DFT results

Crystal  Space group  System  Method  Remark  Isotropic ¹⁷O hyperfine coupling a [MHz]  Axial ¹⁷O hyperfine coupling b (A∥ = a + 2b) [MHz]
alpha-aluminium oxide  R-3c, no. 167  Cr_Al defect, charge +2, spin 1/2, about C1 symmetry, nucleus: O with 3 Al at 1.88 to 2.02 Å and 1 Cr at 1.96 Å, 1.96 Å from the atom with the most spin  r²SCAN on HSE06 geometries  in a test radical the isotropic part was over 25% off the all-electron value  -2.85  -4.22
monoclinic hafnium dioxide  -  (Al_Hf–Al_Hf) defect complex, charge -1, spin 1/2, about C1 symmetry, nucleus: O with 1 Al at 1.92 Å and 1 Hf at 2.18 Å, with the most spin  r²SCAN on HSE06 geometries  this charge is never the stable one; in a test radical the isotropic part was over 25% off the all-electron value  -98.4  -106
monoclinic zirconium oxide  -  (N_O–N_O) defect complex, charge +1, spin 1/2, on the O site with 3 Zr at a mean 2.09 Å and the O site with 3 Zr at a mean 2.09 Å, about C1 symmetry, nucleus: O with 4 Zr at 2.16 to 2.28 Å, 5.09 Å from the atom with the most spin  r²SCAN on HSE06 geometries  in a test radical the isotropic part was over 25% off the all-electron value  -6.40  -1.26